DFT results

InAlAsSb [Pmn21], (100) surface, 19.5 Å film by HSE12 (remark: doubtful: it includes the strain energy of another functional's geometry) => specific surface energy 0.53 J/m2